Computed values

sapphire (alumina), nitrogen on the oxygen site, charge 0, C2 symmetry, atom: the defect's N, with 4 Al as neighbours; r2SCAN meta-GGA; Einstein frequency along the stiffest axis (all other atoms fixed) 700 cm-1; middle principal Einstein frequency of the atom with the rest of the lattice held fixed 607 cm-1; ν̃_E (softest axis, all other atoms fixed) 455 cm-1
InGaZnO4 in P2/m, N on O's site next to Si on Ga's site, Ga and Zn ordered in rows, charge 0, C1 symmetry, atom: the defect's N, with 1 Si, 1 Ga and 2 Zn as neighbours; r2SCAN meta-GGA; Einstein frequency along the stiffest axis (all other atoms fixed) 806 cm-1; middle principal Einstein frequency of the atom with the rest of the lattice held fixed 584 cm-1; ν̃_E (softest axis, all other atoms fixed) 449 cm-1